First-principles data

formula  space group  case  functional  remark  result  lab value
NaTaN2  I-42d  -  PET-MAD-S 1.6 (machine-learned potential)  -  Voigt–Reuss–Hill shear modulus 32.60 GPa; polycrystalline Young's modulus (Hill) 83.19 GPa; single-crystal elastic constant C11 110.2 GPa; single-crystal elastic constant C12 29.77 GPa; single-crystal elastic constant C13 51.41 GPa; single-crystal elastic constant C33 73.74 GPa  -
Na2Bi2O2SSe  P4mm  -1.5% uniaxial strain parallel to [001]  DFT-LDA  -  calculated direct band gap 1.260 eV  -
CrSi2  Fddd  -  revM06  -  calculated direct band gap 2.543 eV  CrSi2 (P6222): smallest direct gap = 0.67 eV (optical absorption)
ScGa2AlN4  Amm2  +0.75% uniaxial strain parallel to [100]  DD-RSH-CAM  -  calculated direct band gap 4.203 eV  -
MoGeO2  R-3m  -3% uniaxial strain parallel to [11-20]  DFT (PBEsol)  -  average volume per atom 11.5 Å3/atom  -
ZnGa2SiO6  P-3m1  in the ZnGa2GeO6 lattice  r2SCAN+D3(BJ)-ATM  -  calculated direct band gap 0.889 eV  -
ScReNi4  F-43m  -  r2SCAN+rVV10  -  electronic DOS in a window of about ±0.2 eV centered on the Fermi energy 0.879 states/eV per atom; DOS spin polarization near EF -63.06 %; largest local magnetic moment (spin contribution) 1.567 μ_B  -
Cu2P  Fm-3m  -  r2SCAN meta-GGA  -  electronic DOS in a window of about ±0.2 eV centered on the Fermi energy 0.384 states/eV per atom; Fermi velocity averaged over the Fermi surface 7.916 10⁵ m/s; direction-averaged ωp 7.016 eV; direction-averaged ρλ 8.250 10⁻¹⁶ Ω m²  -
KNa2PO3S  Cm  (001) biaxial strain, ε = -0.5%  HSE06 hybrid DFT  -  calculated direct band gap 5.716 eV  -
CoPd3  P4/mmm  (001) biaxial strain, ε = -1%  CHGNet 0.3.0 (machine-learned potential)  -  lowest optical phonon frequency at Γ (imaginary shown as negative) 63.45 1/cm  -
Ba2SeS2  C2/m  -  PET-OMat-S (machine-learned potential)  -  Voigt–Reuss–Hill shear modulus 15.42 GPa; polycrystalline Young's modulus (Hill) 40.76 GPa; maximum phonon frequency at Γ (simulation cell) 237.0 1/cm; isotropic Poisson ratio (VRH) 0.321; longitudinal wave speed cL in a polycrystal 3.673 km/s; transverse sound velocity vt of the polycrystalline aggregate 1.885 km/s  -
Mg2Zn3Te5  R3m  -  DFT (PBEsol)  -  average volume per atom 30.0 Å3/atom  -
Cd4MgS5  I-4m2  -  r2SCAN meta-GGA  -  a-axis length 4.130 Å; c-axis length 29.10 Å; mass density 4.244 g cm⁻³; average nearest-neighbor distance 2.517 Å  -
AlB2-type ZrB2  P6/mmm  +1% biaxial strain in the (10-10) plane  HSE06 hybrid DFT  -  lowest optical phonon frequency at Γ (imaginary shown as negative) 452.3 1/cm  -
BaIr2Cd  R-3m  -  HSE06 hybrid DFT  doubtful  Fermi velocity averaged over the Fermi surface 6.823 10⁵ m/s  -
WMo3Se8  P-6m2  -  PET-OMAD-S+D3(BJ) (machine-learned potential)  -  average volume per atom 18.7 Å3/atom  -